{"compound": "Rb3NaTh2S6", "space_group": "C2/m", "system": "at 600 K", "method": "r2SCAN+rVV10", "frequency ω at which the normalized cumulative κL reaches 50% [cm^-1]": 38, "frequency ω at which the normalized cumulative κL reaches 90% [cm^-1]": 86}
{"compound": "CsCr5S8", "space_group": "C2/m", "system": "for T = 600 K", "method": "DFT (r2SCAN)", "frequency ω at which the normalized cumulative κL reaches 50% [cm^-1]": 91, "frequency ω at which the normalized cumulative κL reaches 90% [cm^-1]": 192}
{"compound": "YScSe3", "space_group": "R3", "system": "for T = 300 K", "method": "r2SCAN+rVV10", "frequency ω at which the normalized cumulative κL reaches 50% [cm^-1]": 39, "frequency ω at which the normalized cumulative κL reaches 90% [cm^-1]": 94}
{"compound": "nickel thiogallate", "space_group": "P-3m1", "system": "for T = 600 K", "method": "r2SCAN+rVV10", "frequency ω at which the normalized cumulative κL reaches 50% [cm^-1]": 64, "frequency ω at which the normalized cumulative κL reaches 90% [cm^-1]": 124}
{"compound": "BaGa2Se4", "space_group": "I422", "system": "for T = 600 K", "method": "r2SCAN+rVV10", "frequency ω at which the normalized cumulative κL reaches 50% [cm^-1]": 47, "frequency ω at which the normalized cumulative κL reaches 90% [cm^-1]": 133}
{"compound": "ScNbSi2O8", "space_group": "I-4m2", "system": "for T = 600 K", "method": "DFT (r2SCAN)", "frequency ω at which the normalized cumulative κL reaches 50% [cm^-1]": 118, "frequency ω at which the normalized cumulative κL reaches 90% [cm^-1]": 347}
{"compound": "RbDy2CuSe4", "space_group": "Cmcm", "system": "at 300 K", "method": "r2SCAN+rVV10", "frequency ω at which the normalized cumulative κL reaches 50% [cm^-1]": 36, "frequency ω at which the normalized cumulative κL reaches 90% [cm^-1]": 79}
{"compound": "Ag2ZnF8", "space_group": "P2_1/c", "system": "for T = 300 K", "method": "DFT (r2SCAN)", "frequency ω at which the normalized cumulative κL reaches 50% [cm^-1]": 38, "frequency ω at which the normalized cumulative κL reaches 90% [cm^-1]": 140}
{"compound": "Mg14CdZnO16", "space_group": "Pmmm", "system": "for T = 300 K", "method": "DFT (r2SCAN)", "frequency ω at which the normalized cumulative κL reaches 50% [cm^-1]": 66, "frequency ω at which the normalized cumulative κL reaches 90% [cm^-1]": 271}
{"compound": "Hf2TiNi2Rh2As4", "space_group": "Pm", "system": "for T = 600 K", "method": "DFT (r2SCAN)", "frequency ω at which the normalized cumulative κL reaches 50% [cm^-1]": 47, "frequency ω at which the normalized cumulative κL reaches 90% [cm^-1]": 87}
{"compound": "CuAl2Cr3Se8", "space_group": "R3m", "system": "for T = 600 K", "method": "DFT (r2SCAN)", "frequency ω at which the normalized cumulative κL reaches 50% [cm^-1]": 44, "frequency ω at which the normalized cumulative κL reaches 90% [cm^-1]": 90}
{"compound": "RbAgO", "space_group": "I4/mmm", "system": "at 300 K", "method": "DFT (r2SCAN)", "frequency ω at which the normalized cumulative κL reaches 50% [cm^-1]": 32, "frequency ω at which the normalized cumulative κL reaches 90% [cm^-1]": 75}